* BeCu [Pm-3m, No. 221], fully relaxed (110)[1-11] shear deformation: GGA-PBEsol true shear stress (at 21% shear strain) 5.16 GPa, true shear stress (at 24.5% shear strain) 5.38 GPa, true shear stress (at 26.2% shear strain) 5.64 GPa, true shear stress (at 27% shear strain) 5.69 GPa, true shear stress (at 28% shear strain) 5.62 GPa, true shear stress (at 31.5% shear strain) 5.03 GPa